Computed values

Compound  Method  Minimum distance across the interface d_min [Å]  Interface dipole Δ [eV]
Fm-3m Ag(100) on C2/m In2Si2O7(110)  r2SCAN+rVV10  2.34  -0.744
Fm-3m Pd(111) on P2/c ScNbO4(110)  r2SCAN+rVV10  2.05  0.548